## Mg5InGa (C2/m)
DFT-r2SCAN results
formation energy from the elements: -0.13 eV per atom

## MgRh2Sn (Fm-3m)
DFT-PBEsol results
formation energy from the elements: -0.63 eV per atom

## Zr2O(PO4)2 (Cmce, #64)
DFT-r2SCAN results
formation energy from the elements: -3.09 eV per atom

## HfTa2 (P-3m1, #164)
DFT-r2SCAN results
formation energy from the elements: 0.09 eV per atom

## LuAlF6 (Pca21, #29)
DFT-r2SCAN results
formation energy from the elements: -4.02 eV per atom

## Sr2VN3 (C2/c, #15)
DFT-r2SCAN results
formation energy from the elements: -1.35 eV per atom

## ThAsS (P4/nmm)
DFT (LDA) results
formation energy from the elements: -1.65 eV per atom

## KTm2PS2 (P-3m1, #164)
DFT-r2SCAN results
formation energy from the elements: -2.08 eV per atom

## ordered HoTa0.5Nb0.5C2 (Imma, #74)
DFT-r2SCAN results
formation energy from the elements: -0.64 eV per atom

## V2O5 (P212121, #19)
DFT-r2SCAN results
formation energy from the elements: -2.44 eV per atom
expt.: V2O5 (Pmmn): formation enthalpy -1561.5 kJ/mol, or -2.312 eV/atom

## RhCd2 (I4/mmm)
DFT-r2SCAN results
formation energy from the elements: -0.13 eV per atom

## KNaB2C2N2H6 (P-3m1, #164)
DFT-HSE06 results
formation energy from the elements: -0.28 eV per atom

## Rb2CdTiO4 (I-4, #82)
DFT (LDA) results
formation energy from the elements: -2.28 eV per atom

## Sc2Mo3GaSi3 (P-1, #2)
DFT-r2SCAN results
formation energy from the elements: -0.67 eV per atom

## Lu2NBr2 (R-3m)
rev-vdW-DF2 results
formation energy from the elements: -1.77 eV per atom

## Mg2IrH3 (Cmc21)
r²SCAN+rVV10 results
formation energy from the elements: -0.43 eV per atom

## Tl4Al3Ge3O12Br (P-43n, #218)
DFT-r2SCAN results
formation energy from the elements: -2.03 eV per atom

## Na5CuO2Te (P4/mmm, #123)
DFT-r2SCAN results
formation energy from the elements: -1.23 eV per atom

## CsSb(SO4)2 (P1, #1)
r²SCAN+rVV10 results
formation energy from the elements: -1.64 eV per atom

## TlCuZrSe3 (Cmcm)
r²SCAN+rVV10 results
formation energy from the elements: -1.03 eV per atom

## KBiS2 (R-3m)
DFT-HSE06 results
formation energy from the elements: -0.83 eV per atom

## LiCe2HO3 (Immm, #71)
DFT-r2SCAN results
formation energy from the elements: -2.74 eV per atom

## rocksalt ScAs (Fm-3m, #225)
DFT-r2SCAN results
formation energy from the elements: -1.59 eV per atom
expt.: formation enthalpy -272.7 kJ/mol (NaCl type, 298 K)

## Sn2SeBr2 (R-3m, #166)
r²SCAN+rVV10 results
formation energy from the elements: -0.63 eV per atom